First-principles data

DFT-LDA gives Au1 Ca1 Mg1 Si2 [I4̄m2] (at the lattice parameters of SrMgAuSi₂) a mean density of states in a window of roughly ±0.2 eV centred on E_F of 0.224 states/eV per atom.